compound, symmetry, system, theory, Sn Mössbauer isomer shift with respect to CaSnO₃ or SnO₂ [mm/s], quadrupolar splitting for Sn [mm/s], electric field gradient Vzz at Sn [×10²¹ V/m²], EFG asymmetry parameter η at the Sn site
TlNpSn2Cl8, P-1, 119Sn Mössbauer spectrum, r²SCAN, 3.96, 1.23, -14.7, 0.19
orthorhombic Ba-Pd-Sn compound Ba₂Pd₂Sn, Immm, 119Sn Mössbauer resonance, r²SCAN, 1.83, 0.76, -9.04, 0.24